First-principles data

HSE06 on r2SCAN geometries run on amorphous InGaZnO4 generated with a cooling rate of 3 K/ps, O atom (bonded to 1 In, 1 Ga and 1 Zn at 1.83 to 2.06 Å), defect-free, melt-quenched sample 3 (remark: such values missed their lab check; a learned potential made the glass) finished: quadrupole coupling C_Q of ¹⁷O = 5.04 MHz
RPBE//rev-vdW-DF2 run on atomic H adsorbed on Ir(111) precovered with 5.0 P per nm², 1.61 nm² cell (remark: the same calculation in rev-vdW-DF2 missed its lab check on clean surfaces) finished: formation energy (against H2(g)) = -0.23 eV
HSE06 on r2SCAN geometries run on amorphous In-Ga-Zn oxide (In:Ga:Zn = 1:1:4), In atom (neighbours O at 2.06, 2.08 and 2.08 Å; nearest metal Zn at 3.07 Å; 1.89 Å from the defect) with the most spin in its sphere at an O vacancy holding one H (charge 0; as H on metal; the missing O was bonded to 2 In and 2 Zn; nearest metals In at 1.9 Å, In at 2.2 Å, Zn at 2.3 Å, Zn at 2.5 Å and In at 3.5 Å) (remark: a learned potential made the glass; it may ionize in a larger cell; this form is never the stable one in HSE06) finished: net s spin on the atom (in its PAW sphere) = 0.090 electrons, net p spin on the atom (in its PAW sphere) = 0.070 electrons, net d spin on the atom (in its PAW sphere) = 0.012 electrons
scalar-relativistic LDA run on isolated neutral Rh–Pb atom pair, lowest state found, E(AB) − E(A) − E(B) (remark: not checked against measurements) finished: interaction energy (0.9 Å apart) = 479.1 eV, interaction energy (1 Å apart) = 303.0 eV